DFT results

| compound | symmetry | system | functional | result |
|---|---|---|---|---|
| Pd$_{5}$Pt$_{2}$Fe$_{2}$(010) slab | C2/m | 7.6 Å thick film | HSE06 | calculated band gap 0.0 eV |
| Cd5Hg3S8 | P3m1 | Te substituting for S (site 3 of 8), 1 in 24 | PBEsol+D3(BJ) | calculated energy separation between the highest filled and lowest empty states 0.232 eV |